First-principles data

free pair of neutral hydrogen and xenon atoms, lowest electronic state found, positive if the Xe end is positive; scalar-relativistic r²SCAN; dipole moment (0.25 Å apart) 1.27 D; dipole moment (0.3 Å apart) 1.45 D; dipole moment (0.35 Å apart) 1.30 D; dipole moment (0.4 Å apart) 1.17 D; dipole moment (0.45 Å apart) 1.29 D; dipole moment (0.5 Å apart) 1.66 D
carbon-doped oxide (SiCOH) with two CH3 for every three Si (amorphous Si27C18O45H54 model), one NH3 molecule, at one cell's bottleneck, centred 1.9 Å from the nearest atom of the undisturbed glass, closest contact H to H 2.11 Å, at the transition state; r²SCAN+rVV10 (remark: the glass is a bond-switching model; what the saddle joins is unconfirmed; the barrier is only a lower bound for its path; a lower path may be missing); harmonic wavenumber of the guest with the glass held still (7th highest mode) 370 cm-1; harmonic wavenumber of the guest with the glass held still (8th highest mode) 290 cm-1; harmonic wavenumber of the guest with the glass held still (9th highest mode) 250 cm-1; harmonic wavenumber of the guest with the glass held still (10th highest mode) 170 cm-1; harmonic wavenumber of the guest with the glass held still (11th highest mode) 150 cm-1
reaction RhH(PF3)4* → RhH(PF3)3* + PF3* on Si-terminated MnP-type RhSi(011) (axes b < a < c) precovered with 5.1 I per nm², 1.58 nm² cell; harmonic transition-state theory on optB88-vdW//rev-vdW-DF2 (remark: the same calculation in rev-vdW-DF2 missed its lab check on clean surfaces' barriers; the layer rearranges into a higher form than its reference, and a lower one may exist; the search may have missed a lower arrangement of the layer; may be too fast, as any rise to the separated fragments isn't counted); log10 of the forward rate constant in s⁻¹ (200 °C) 3.4; log10 of the forward rate constant in s⁻¹ (300 °C) 5.0; log10 of the forward rate constant in s⁻¹ (400 °C) 6.1; log10 of the reaction probability per collision from the gas (300 °C, if the layer doesn't block it) -7.7
CHCCHCHCC* + O* -> CCCHCHCC* + OH* on Mo (110); harmonic transition-state theory on optB88-vdW//rev-vdW-DF2 (remark: the same calculation in rev-vdW-DF2 missed its lab check on barriers); log10 of the forward rate constant in s⁻¹ (200 °C, per site at unit coverages) -6.2; log10 of the forward rate constant in s⁻¹ (300 °C, per site at unit coverages) -2.8; log10 of the forward rate constant in s⁻¹ (400 °C, per site at unit coverages) -0.4; log10 of the backward rate constant in s⁻¹ (300 °C, per site at unit coverages) 7.5
gas-phase reaction SiH3(NHEt) → SiH4 + HN=CHMe; PBE0-D3(BJ); magnitude of the transition state's imaginary frequency 893 cm-1; C-H distance in the transition state (breaking bond) 1.814 Å; Si-N distance in the transition state (breaking bond) 1.914 Å; Si-H distance in the transition state (forming bond) 1.617 Å
TiCl4 adsorption complex on clean Ru(0001), coverage 0.99 per nm², intact; rev-vdW-DF2; shortest bond from adsorbate Ti to surface Ru 2.20 Å
NH2/Ir(211), 1.09 nm² cell; rev-vdW-DF2; mean formation energy per adsorbate (12.8 per nm², against NH3(g) and H2(g)) -0.15 eV
dehydrated amorphous SiO2 with strained, exposed Si sites and 1.4 free OH/nm², Ta atom (in C8H24N4Ta; bonded to 4 N, and to O of the surface) of reacted Ta(NMe2)5 (split into C8H24N4Ta (on O) and C2H6N (on Si)), coverage 0.69 per nm²; r²SCAN ΔSCF on r²SCAN+rVV10 geometries (remark: not checked against measurements; one small patch, and a learned potential made the glass; the surface is metastable, as it has a lower form; other products may be lower; less sure for a transition metal in a compound); core-level Ta 4f7/2 binding-energy shift (relative to Ta bonded to 5 N in gaseous Ta(NMe2)5) 0.82 eV; initial-state part of the Ta 4f7/2 shift (relative to Ta bonded to 5 N in gaseous Ta(NMe2)5) 1.31 eV; final-state (screening) part of the Ta 4f7/2 shift (relative to Ta bonded to 5 N in gaseous Ta(NMe2)5) -0.49 eV
bare Pt(111) slab, reaction MoCl5 → MoCl4* + Cl* at a full inhibitor layer of bis(dimethylamino)dimethylsilane (bound by SiMe2(NMe2)2 → SiC6H17N2* + ½ H2; 1.2 per nm²), less one molecule per cell,, 1.67 nm² cell; optB88-vdW//r²SCAN+rVV10 (remark: not checked against measurements); transition-state energy (relative to the separated reactants) -2.72 eV; shift of the transition-state energy by the inhibitor (inhibited less uninhibited surface, each at its best site) -0.37 eV; reaction energy (from the separated reactants to the adsorbed products) -2.87 eV
bimolecular gas-phase addition step H2 + MoOF4 → MoH(OH)F4; ωB97X-D3(BJ); Hirshfeld charge on the Mo in the product 1.01 e
bare RuAl(110) surface, N atom (in C6H18N3Si; bonded to 2 C and Si; N-C 1.42 to 1.46 Å, N-Si 1.81 Å) of reacted SiH(NMe2)3 (split into C6H18N3Si (on Ru) and H (on Ru)), coverage 1.00 per nm²; RPBE ΔSCF on r²SCAN+rVV10 geometries (remark: not checked against measurements; other products may be lower); core-level N 1s binding-energy shift (relative to N bonded to 2 C and Si in gaseous SiH(NMe2)3, after adding the adsorbate-free surface's work function) -0.95 eV
amorphous In-Ga-O with In:Ga = 3:1, O atom (bonded to 1 In and 2 Ga; 3.04 Å from the defect) at an O vacancy holding two H (charge +2; as one H on metal and a hydroxyl; the missing O was bonded to 1 In and 2 Ga; nearest metals Ga at 1.7 Å, Ga at 2.2 Å, In at 2.4 Å, In at 3.2 Å and Ga at 3.4 Å); r2SCAN meta-GGA (remark: not checked against measurements; a learned potential made the glass; includes a lasting rearrangement of the glass; without the cell's charged background, about 0.2 eV higher per unit of positive charge; with the core hole its sign may differ); initial-state O 1s binding-energy shift (relative to its element's mean in the defect-free film) 0.33 eV; initial-state O 1s binding-energy shift (relative to the same atom without the defect) 0.46 eV
the gas-phase reaction Hf(CH3)2Cp2 + SiH3OH → Hf(OSiH3)(CH3)Cp2 + CH4, second reactant: a molecular model of a lone silanol, in its smallest model; surface modeled: silica; ωB97M-V//ωB97X-D3(BJ) (remark: not checked against measurements); reaction enthalpy at 298 K -192.4 kJ/mol; Gibbs energy of reaction at 100 °C and 1 bar -183.5 kJ/mol; Gibbs energy of reaction at 200 °C and 1 bar -179.8 kJ/mol; Gibbs energy of reaction at 300 °C and 1 bar -175.8 kJ/mol; Gibbs energy of reaction at 400 °C and 1 bar -171.5 kJ/mol
InAl7N8 [Cm], Be on In's site, an ordered alloy; DD-RSH-CAM (remark: a lower state may be missing; this method missed its lab check on levels); zero phonon line (electron capture at charge 0) 3.51 eV; relaxation energy (electron capture at charge 0) 1.24 eV; mean phonon energy (electron capture at charge 0) 65 meV; lower bound on the Huang Rhys factor (electron capture at charge 0) 19.0; classical barrier to nonradiative capture (electron capture at charge 0) 1.04 eV; emission peak if radiative (electron capture at charge 0) 2.27 eV
single Zn adatom on a free-standing pristine GaSe monolayer; HSE06+rVV10 on r²SCAN+rVV10 geometries (remark: the same calculation in r2SCAN+rVV10 missed its lab check); binding energy (at its deepest site, against the free atom, positive if bound) 0.16 eV; energy relative to the free atom (at the transition state for passing through) 1.93 eV
gas-phase insertion reaction of SiH2 with SiH2Cl2 giving SiH2ClSiH2Cl; transition-state theory with Eckart tunneling on PW6B95-D3(BJ)//ωB97X-D3(BJ) (remark: the same calculation in ωB97M-V missed its lab check on rates; overstated, as the saddle lies below the reactants; may be far slower at low pressure); log10 of the rate constant in cm³ molecule⁻¹ s⁻¹ (100 °C, high-pressure limit) -9.4; log10 of the rate constant in cm³ molecule⁻¹ s⁻¹ (200 °C, high-pressure limit) -9.5; log10 of the rate constant in cm³ molecule⁻¹ s⁻¹ (300 °C, high-pressure limit) -9.9; log10 of the rate constant in cm³ molecule⁻¹ s⁻¹ (400 °C, high-pressure limit) -10.4
gas-phase reaction Sn(hfac)2 + H2O → Sn(OH)(hfac) + Hhfac, hfac: hexafluoroacetylacetonato; PBE0-D3(BJ); magnitude of the transition state's imaginary frequency 298 cm-1; O-H distance in the transition state (breaking bond) 1.326 Å; Sn-O distance in the transition state (breaking bond) 2.805 Å; O-H distance in the transition state (forming bond) 1.099 Å; Sn-O distance in the transition state (forming bond) 2.108 Å
cubic Dy2O3 [#206], B_{O} defect; DD-RSH-CAM (remark: an unsure finite-size correction; the host's gap may be too wide; 4f levels left out); transition level above valence band (+5/+4) 3.25 eV; transition level below conduction band (+5/+4) 3.48 eV
rhombohedral YOF [#166], Sb_{Y} defect, with the pure elements as reservoirs; rev-vdW-DF2 with HSE06 band edges (remark: not checked against measurements); formation energy with Fermi level in mid gap 6.76 eV; most stable charge with Fermi level in mid gap 0.00 e
W(110) (clean surface), Cl atom (bonded to 3 W of the surface) of reacted AlMe2Cl (split into C2H6Al (on W) and Cl (on W)), coverage 0.88 per nm²; r²SCAN on r²SCAN+rVV10 geometries (remark: other products may be lower); Bader charge of Cl (ground state) -0.65 e; Bader charge of Cl (with the core hole, counting its charge) -0.14 e; adsorbate's gain of Bader electrons with the core hole (which overstates the charge transfer) 0.54
free pair of neutral chlorine and technetium atoms, lowest electronic state found, relative to the separate atoms; scalar-relativistic CCSD(T) (remark: not checked against measurements); interaction energy (0.7 Å apart) 470.8 eV; interaction energy (0.8 Å apart) 293.5 eV; interaction energy (0.9 Å apart) 179.6 eV; interaction energy (1 Å apart) 110.7 eV; interaction energy (1.1 Å apart) 70.14 eV; interaction energy (1.2 Å apart) 44.12 eV
amorphous indium gallium zinc oxide (In:Ga:Zn = 4:2:3 in atomic ratio) with interstitial oxygen, at a site where it rests at charge 0 as a peroxide ion, with O bonded to Ga at 1.92 Å, Zn at 2.08 Å, and O bonded to Zn at 1.94 Å, Zn at 1.99 Å; HSE06 (relaxed in HSE06) (remark: a learned potential made the glass; not checked against measurements, and a related check on crystals missed; the RPA puts such levels lower in energy; one site in one model); transition level below conduction band (0/-2) 0.85 eV
4H-SiC, nearest-neighbor V_{C}–V_{C} pair, on the hexagonal site of C and the quasi-cubic site of C, net spin 0 μB at charge +2 and 1 μB at charge +1; HSE06 hybrid DFT (remark: such values missed their lab check); emission width at 0 K (electron capture at charge +2) 0.39 eV; emission width at 0 K (hole capture at charge +1) 0.39 eV
non-crystalline In–Ga–Zn oxide with [In]:[Ga]:[Zn] = 1:1:2, O atom (bonded to 1 In and 3 Zn; 3.57 Å from the defect) at an O vacancy (charge 0; the missing O was bonded to 1 In, 1 Ga and 2 Zn; nearest metals Ga at 1.7 Å, Zn at 1.7 Å, In at 1.8 Å, Zn at 2.3 Å and In at 3.4 Å); HSE06 on r²SCAN geometries (remark: such values missed their lab check; a learned potential made the glass); quadrupole coupling C_Q of ¹⁷O 1.66 MHz